Calculated properties

Calculations on the gas-phase dissociative electron attachment e⁻ + HfF2(NH3) → HfF(NH3) + F⁻ with CCSD(T)//ωB97X-D3(BJ) (remark: not checked against measurements; the spin-orbit correction may lower a closed shell slightly too much) yield an E_th (thermochemical, 0 K) of 3.45 eV.

With PBE0-D3(BJ)//ωB97X-D3(BJ), we obtain for the gas-phase ion-pair formation e⁻ + Ge(SMe)4 → Ge(SMe)3⁺ + SMe⁻ + e⁻ (remark: not checked against measurements) an E_th (thermochemical, 0 K) of 7.61 eV.

Calculations on the gas-phase ion-pair formation e⁻ + Mo(CO)3(CNMe) → Mo(CO)2(CNMe)⁻ + CO⁺ + e⁻ (CNMe: methyl isocyanide) with PBE0-D3(BJ)//ωB97X-D3(BJ) (remark: not checked against measurements) yield an E_th (thermochemical, 0 K) of 14.93 eV.

Calculations on the gas-phase electron-impact dissociative ionization e + RuCl2(OH) → RuCl(OH)⁺ + Cl + 2e with r2SCAN-D4//ωB97X-D3(BJ) (remark: not checked against measurements; a ground state's spin is unsure) yield an E_th (thermochemical, 0 K) of 11.92 eV.

With r2SCAN-D4//ωB97X-D3(BJ), we obtain for the gas-phase reaction e + SiH2I2 → SiHI2 + H⁺ + 2e (remark: not checked against measurements) an E_th (thermochemical, 0 K) of 17.07 eV.

Calculations on the gas-phase dissociative electron attachment e⁻ + SiBr(OMe)2 → SiBr(OMe) + OCH3⁻ with PBE0-D3(BJ)//ωB97X-D3(BJ) (remark: not checked against measurements) yield an E_th (thermochemical, 0 K) of 1.45 eV.

Calculations on the reaction IrF3Cl(g) + e⁻ → IrF3(g) + Cl⁻(g) with B2GP-PLYP-D3(BJ)//ωB97X-D3(BJ) (remark: not checked against measurements) yield an E_th (thermochemical, 0 K) of -0.62 eV.

Calculations on the electron-induced cleavage of a free SiH2(NH2) molecule into neutral SiH2, the NH2⁺ fragment ion and 2 outgoing electrons with ωB97M-V//ωB97X-D3(BJ) (remark: not checked against measurements) yield an E_th (thermochemical, 0 K) of 14.46 eV.

Calculations on the gas-phase ion-pair formation e⁻ + InEt3 → InEt2⁺ + C2H5⁻ + e⁻ with r2SCAN-D4//ωB97X-D3(BJ) (remark: not checked against measurements) yield an E_th (thermochemical, 0 K) of 8.29 eV.

Calculations on the gas-phase ion-pair formation e⁻ + SOCl2 → SOCl⁺ + Cl⁻ + e⁻ with r2SCAN-D4//ωB97X-D3(BJ) (remark: not checked against measurements) yield an E_th (thermochemical, 0 K) of 8.28 eV.

With B2GP-PLYP-D3(BJ)//ωB97X-D3(BJ), we obtain for the polar dissociation of an isolated CF3CF2CHF2 molecule to CHF2CF2⁺ and CF3⁻ by electron impact (parent molecule: 1,1,1,2,2,3,3-heptafluoropropane) (remark: not checked against measurements) an E_th (thermochemical, 0 K) of 11.13 eV.

With PBE0-D3(BJ)//ωB97X-D3(BJ), we obtain for the gas-phase dissociative ionization e⁻ + NbO2F → NbOF⁺ + O + 2 e⁻ (remark: not checked against measurements) an E_th (thermochemical, 0 K) of 14.62 eV.

Calculations on the gas-phase DEA channel Ni(PF3)4 + e⁻ → Ni(PF3)3 + PF3⁻ with ωB97M-V//ωB97X-D3(BJ) (remark: not checked against measurements) yield an E_th (thermochemical, 0 K) of 1.81 eV.

Calculations on the reaction IrH(CO)2(g) + e⁻ → Ir(CO)2(g) + H⁻(g) with CCSD(T)//ωB97X-D3(BJ) (remark: not checked against measurements; includes a large, rough spin-orbit shift) yield an E_th (thermochemical, 0 K) of 2.12 eV.

Calculations on the ionizing electron–LaCl3(OH2) collision in the gas phase that yields the LaCl3 cation, a neutral H2O fragment and 2 free electrons with r2SCAN-D4//ωB97X-D3(BJ) (remark: not checked against measurements) yield an E_th (thermochemical, 0 K) of 10.84 eV.

Calculations on the gas-phase dissociative electron attachment e⁻ + GeMe3(iPr) → GeMe3⁻ + iPr with ωB97M-V//ωB97X-D3(BJ) (remark: not checked against measurements) yield an E_th (thermochemical, 0 K) of 1.92 eV.